When Bi at the Σ17 (530)/[001] STGB of body-centered cubic Mo (one solute per 0.87 nm² of GB, occupying the most loosely packed Mo site) is calculated with r2SCAN (remark: this method missed its lab check), the solute binding energy relative to a substitutional site in bulk Mo, negative if bound is -1.43 eV.